DFT results

Crystal  System  Functional  Remark  Result
H-covered Si(110) surface, apart from the reacting sites  reaction Si2H6(g) → SiH3* + SiH3* (dissociative adsorption) at two top atoms that surface each other across a trough (bare Si and bare Si), A = 1.25 nm² per surface cell  transition-state theory on rev-vdW-DF2//r²SCAN+rVV10  r2SCAN+rVV10 missed its lab check on barriers; a barrierless path may exist  log10 of the rate constant of crossing the barrier in s⁻¹ (from the adsorbed state, 800 °C) 9.9
otherwise chlorine-covered silicon (001)-(2×1) surface  reaction H* + H* → H2(g) (recombinative desorption) at the two atoms of one dimer (Ge-H and Ge-H), A = 2.36 nm² per surface cell  transition-state theory on r²SCAN+rVV10  this method missed its lab check on barriers  log10 of the rate constant of crossing the barrier in s⁻¹ (400 °C) -2.8; log10 of the rate constant of crossing the barrier in s⁻¹ (600 °C) 1.0; log10 of the rate constant of crossing the barrier in s⁻¹ (800 °C) 3.4; log10 of the rate constant of crossing the barrier in s⁻¹ (1000 °C) 5.0